Simulation summary

[PBEsol] Y2SiMoO8 (I-4), +2.4% equibiaxial strain in (001), other strain components zero: calculated band gap = 2.29 eV
[HSE06] In3Pd2 (P-3m1): calculated band gap = 0.00 eV
[GAM] In3SbP3As (Amm2), in the unit cell of In3GaP3As: calculated band gap = 0.00 eV
[LDA] ZrV2S5Te (P3m1), in the unit cell of V2MoS5Te: calculated band gap = 0.00 eV
[HISS] Fe2Pd2Al (R-3m), on the lattice of Fe2Co2Al: calculated band gap = 0.00 eV
[HSE06] AuPdTi2 (Fm-3m): calculated band gap = 0.00 eV
[optB86b-vdW] Pd3V (Fmmm): calculated band gap = 0.00 eV
[HSEsol] AuCuRhSc (Pmmm), in the unit cell of ScRhPtAu: calculated band gap = 0.00 eV